| crystal | case | theory | remark | CTL (+1/0) referenced to the valence band edge, cell volume changed hydrostatically by -1.5% [eV] | CTL (+1/0) referenced to the valence band edge, cell volume changed hydrostatically by +1.5% [eV] | defect level (+1/0) above E$_{v}$ with -2% biaxial strain in the (001) plane, in the energetically preferred orientation [eV] | defect level (+1/0) above E$_{v}$ with +2% biaxial strain in the (001) plane, in the energetically preferred orientation [eV] | CTL (+1/0) from the valence band edge at -1% strain, [110] uniaxial loading, most favourable orientation [eV] | CTL (+1/0) from the valence band edge at +1% strain, [110] uniaxial loading, most favourable orientation [eV] |
|---|---|---|---|---|---|---|---|---|---|
| cubic calcium fluoride | O$_{F}$ center, most stable geometry for each charge state | HSE06 | a doubtful state; the supercell may bias an open shell's anisotropy; not checked against measurements | 2.172 | 2.256 | 2.095 | 2.204 | 2.198 | 2.231 |